{"formula": "rhombohedral Bi2Te3", "sg": "R-3m, No. 166", "case": "Ni_Bi defect, chemical potentials referenced to the elemental phases", "xc": "r2SCAN+rVV10 with HSE06 band edges", "remark": "not checked against measurements", "formation energy with Fermi level in mid gap [eV]": 1.15, "most stable charge with Fermi level in mid gap [e]": -1}
{"formula": "zinc blende GaAs", "case": "Ga_As–O_As center, ground-state structure at each charge state q", "xc": "r²SCAN", "remark": "the spin is unsure", "transition level above valence band (+1/0) [eV]": 0.10, "pressure coefficient of the transition level's height above the valence band (+1/0) [meV/GPa]": -5, "pressure coefficient of the transition level's depth below the conduction band (+1/0) [meV/GPa]": 116}
{"formula": "solid Ga2(CH2SiMe3)4(OSiMe3)2 (CH2SiMe3 has SMILES C[Si](C)(C)[CH2-])", "case": "hypothetical P-1 molecular crystal with 2 formula units in the primitive cell, packing taken from the In analog", "xc": "rev-vdW-DF2", "mean Ga-O bond length [Å]": 1.996, "mean Ga-C bond length [Å]": 1.980, "shortest intermolecular H-H contact [Å]": 2.13, "shortest intermolecular C-H contact [Å]": 2.84, "shortest intermolecular Si-H contact [Å]": 3.36}
{"formula": "fcc Al Σ11 (113)[1-10] symmetric tilt GB with Zn at the boundary", "case": "substitutional solute on the Al site, 1.08 atoms nm⁻²", "xc": "r2SCAN + Landauer transport", "remark": "this method missed its lab check on pure metals' clean boundaries; may not be converged", "specific resistance added to the clean boundary's [fΩ m²]": 0.009, "specific resistance [fΩ m²]": 0.356, "mean electron reflection probability [%]": 33.8, "Landauer conductance per area [×10¹⁵ S/m²]": 0.9500}
{"formula": "oxygen loss from adsorbed CH2CO (CH2CO* → CH2C* + O*) on the Ni/Si-terminated NiSi(010) slab with bulk axes b < a < c", "xc": "optB88-vdW//rev-vdW-DF2", "remark": "not checked against measurements", "reaction energy (each species adsorbed separately) [eV]": -0.91}
{"formula": "cubic AlSb", "sg": "F-43m, No. 216", "case": "cleavage along the (100) plane, cleaved between atomic layers 1.54 Å apart, one surface Al-terminated and the other Sb-terminated", "xc": "r²SCAN", "largest atomic magnetic moment (at a rigid opening of 1.9 Å) [μB]": 0.14, "largest atomic magnetic moment (at a rigid opening of 2.6 Å) [μB]": 0.19, "largest atomic magnetic moment (at a rigid opening of 3.6 Å) [μB]": 0.21}
{"formula": "Si28B6P4O75 model of BPSG with three B and two P for every 14 Si", "case": "reaction Si-O + H2S → Si-SH + H-O of one molecule with one Si-O bond, at one 1.66 Å bond picked for a low transition state, with the attacked Si bonded to 4 O, and the leaving O to 1 P and 1 Si at an angle of 123° to the bond, in the product", "xc": "r2SCAN+rVV10", "remark": "the glass is a bond-switching model; other bonds change too", "distance from the attacked Si to the leaving O [Å]": 3.05, "distance from the attacked Si to the molecule's S [Å]": 2.11, "distance from the molecule's S to the transferred H [Å]": 3.84, "distance from the leaving O to the transferred H [Å]": 0.99}
{"formula": "exchange reaction MoCl5(g) + Al(C2H5)3(g) → Mo(C2H5)Cl4(g) + Al(C2H5)2Cl(g)", "xc": "r2SCAN-D4//ωB97X-D3(BJ)", "remark": "not checked against measurements", "reaction enthalpy at 298 K [kJ/mol]": -105.6}
{"formula": "non-crystalline In-Ga oxide of metal composition In:Ga = 1:5", "case": "Ga atom (with a share of the trapped electrons; neighbours O at 1.93, 1.97 and 2.00 Å; nearest metal Ga at 3.08 Å; 2.16 Å from the defect) at interstitial H (charge -1; as a hydroxyl; nearest metals Ga at 2.2 Å, Ga at 2.3 Å, In at 2.7 Å, Ga at 3.3 Å and Ga at 3.6 Å)", "xc": "HSE06 on r2SCAN geometries", "remark": "such values missed their lab check; a learned potential made the glass; the structure isn't a minimum in HSE06; it may ionize in a larger cell; metals trap two of the electrons, and in HSE06 such forms are almost never as stable as charge +1", "quadrupole coupling C_Q of ⁷¹Ga [MHz]": -24.4, "field-gradient asymmetry η": 0.48}
{"formula": "SiO2(101) in the α-cristobalite structure, with 2.4 trimethylsilyl ether (OSiMe3) groups and 2.4 OH per nm²", "case": "reaction O-H* + ZnEt2 → O-ZnEt* + C2H6 (first ligand exchange), A_cell = 1.63 nm²", "xc": "transition-state theory on HSE06-D3(BJ)//r2SCAN+rVV10 with a CCSD(T) cluster correction", "remark": "r2SCAN+rVV10 missed its lab check on barriers", "log10 of the rate constant of crossing the barrier in s⁻¹ (from the adsorbed state, 300 °C)": 4.3, "log10 of the rate constant of crossing the barrier in s⁻¹ (from the adsorbed state, 400 °C)": 5.4}
{"formula": "Hf(HCl)CpNCl2 adsorbed on Hf/N-terminated HfN(100)", "xc": "rev-vdW-DF2", "remark": "an adsorbate's ring lies on the surface, and has nearly left its metal; some starts fell apart, so it may be short-lived", "Hf-C bond length within the adsorbate [Å]": 2.53, "Hf-H bond length within the adsorbate [Å]": 2.12, "C-H bond length within the adsorbate [Å]": 1.15, "longest Hf-Cl bond length within the adsorbate [Å]": 2.88, "Cl-H bond length within the adsorbate [Å]": 1.32, "Hf-N bond length within the adsorbate [Å]": 1.89}
{"formula": "wurtzite CdS", "sg": "P63mc", "case": "interstitial Mn", "xc": "HSE06", "remark": "this charge state isn't settled", "distance from the Mn atom to its nearest neighbour, S (charge +2) [Å]": 2.47}
{"formula": "monoclinic HfO2", "sg": "P2_1/c, No. 14", "case": "S_O–Y_Hf center, charge 0, spin 1/2, on the O site with 3 Hf at a mean 2.08 Å, about C1 symmetry, nucleus: S with 2 O at 2.35 to 2.56 Å, 3 Hf at 2.44 to 2.76 Å and 1 Y at 2.90 Å, part of the defect and with the most spin", "xc": "HSE06", "remark": "this charge is never the stable one; the isotropic part lacks core polarization", "principal ³³S hyperfine value (smallest in size) [MHz]": -29.7, "principal ³³S hyperfine value (middle in size) [MHz]": -30.2, "principal ³³S hyperfine value (largest in size) [MHz]": 150}
{"formula": "amorphous In-Zn oxide (In:Zn = 1:3)", "case": "Zn atom (neighbours O at 1.85, 1.87 and 2.04 Å; nearest metal Zn at 2.87 Å; 2.71 Å from the defect) at an O vacancy holding one H (charge 0; as H on metal; the missing O was bonded to 4 Zn; nearest metals Zn at 1.9 Å, Zn at 2.1 Å, Zn at 2.1 Å, Zn at 2.7 Å and Zn at 3.3 Å)", "xc": "r²SCAN", "remark": "not checked against measurements; a learned potential made the glass; the structure isn't a minimum in HSE06; it may ionize in a larger cell; the isotropic part lacks core polarization; this form is never the stable one in HSE06", "isotropic ⁶⁷Zn hyperfine coupling [MHz]": 95.0, "principal ⁶⁷Zn hyperfine value (smallest in size) [MHz]": 86.0, "principal ⁶⁷Zn hyperfine value (middle in size) [MHz]": 91.0, "principal ⁶⁷Zn hyperfine value (largest in size) [MHz]": 109}
{"formula": "cubic Al2Pt", "sg": "Fm-3m, No. 225", "case": "Ir diffusing by the vacancy mechanism, on the Al sublattice, in a pair with one Al vacancy", "xc": "optB86b-vdW on r2SCAN geometries", "remark": "the same calculation in r2SCAN missed its lab check", "activation energy of diffusion at a fixed vacancy concentration [eV]": 1.07}
{"formula": "Si2Cl6 adsorbed on GaN(0001), with OH on three in four of the top Ga atoms and H2O on the rest", "case": "coverage 0.95 per nm², intact", "xc": "r2SCAN+rVV10", "remark": "not checked against measurements; partly dissociated, with a bond stretched by over 18%; the slab has an unscreened polarization field; the surface is metastable, as it has a lower form; at best metastable, as a reacted form is lower in r2SCAN+rVV10; a bond of the surface opens", "adsorption energy (negative if bound) [eV]": -0.98}